Q: What does r2SCAN+rVV10 give for SiCl4 on fluorinated m-HfO2(001) (7.6 bridging F/nm²) (coverage 0.95 per nm², intact) (remark: one of several forms of this termination; the surface is metastable, as it has a lower form; at best metastable, as a reacted form is lower in r2SCAN+rVV10)?
A: The closest bonding distance of adsorbate Cl to surface Hf is 3.00 Å and the largest change in Si-Cl bond length on adsorption is 0.035 Å.